First-principles data

HSE06 run on ZrPdSi [P-62m], (10-10) surface, 17.1 Å film finished: D(E) averaged from about 0.2 eV below to about 0.2 eV above E_F = 0.326 states/eV per atom
HSE12+SOC run on BaCuSi [P4/nmm, No. 129] finished: D(E) averaged from about 0.2 eV below to about 0.2 eV above E_F = 0.387 states/eV per atom
HSE12 run on Sc₃Pt₂Ga₃ [P6̄2m, No. 189] finished: D(E) averaged from about 0.2 eV below to about 0.2 eV above E_F = 0.409 states/eV per atom
r2SCAN run on IrRh₂Al₃ [P4/mmm, No. 123] finished: D(E) averaged from about 0.2 eV below to about 0.2 eV above E_F = 0.252 states/eV per atom
r2SCAN run on Ir3Co [P-6m2] finished: D(E) averaged from about 0.2 eV below to about 0.2 eV above E_F = 0.872 states/eV per atom, mean carrier speed at the Fermi energy = 4.784 10⁵ m/s, spin polarisation near the Fermi level = 3.03 %, highest spin magnetic moment among all atomic sites = 2.111 μ_B
LDA run on Sr2Sc2Bi2S [I4/mmm] finished: D(E) averaged from about 0.2 eV below to about 0.2 eV above E_F = 1.095 states/eV per atom
optB88-vdW run on V4W5 [C2/m], (010) surface, 8.6 Å film finished: D(E) averaged from about 0.2 eV below to about 0.2 eV above E_F = 0.928 states/eV per atom
r2SCAN+SOC run on HfPdZn4 [P4/mmm] finished: D(E) averaged from about 0.2 eV below to about 0.2 eV above E_F = 0.431 states/eV per atom